crystal & system & theory & remark & segregation energy from its most stable site in bulk Ru (negative if bound) [eV] \\
\hline
interstitial C at the asymmetric 86° grain boundary (8 -9 1 5)/(4 -3 -1 -15) in hcp Ru & site ranked 8 of 84 from the most stable by a learned potential, 0.97 solute atoms per nm² & DFT-r2SCAN & not checked against measurements & -1.13 \\